Calculated properties

compound & symmetry & functional & result \\
\hline
TaAuCuZn & #216 & LDA & density of states within about 0.2 eV of the Fermi level 0.440 states/eV per atom; mean Fermi velocity 4.720 10⁵ m/s \\
HfV$_{3}$B$_{8}$ & #191 & PBEsol & bulk modulus 288 GPa \\